| crystal | space group | system | theory | result |
|---|---|---|---|---|
| monoclinic AsSc4Se4 | C2/m | - | HSE | formation energy -1.88 eV per atom |
| monoclinic Ba2BiO6Ta | - | under uniaxial strain of +1.5% in the [001] direction | HSE | lattice constant a 10.47 Å; lattice constant b 5.997 Å; lattice constant c 6.184 Å; density 8.019 g/cm³; mean distance to the nearest neighbour 2.173 Å; shortest distance from Ta to its first shell of neighbours 1.992 Å |
| monoclinic Ag2Co2O6Te | C2/m | - | PBEsol+DMFT | largest lasting moment of a d shell in the paramagnet 2.872 μB; largest instantaneous moment of a d shell 2.897 μB |
| trigonal Cl6Li2Re | P-31m | lattice fixed to that of Li2ReBr6 | r²SCAN+rVV10 | mean distance to the nearest neighbour 2.438 Å; mean distance from the Cl site to its 3 nearest neighbours 2.556 Å |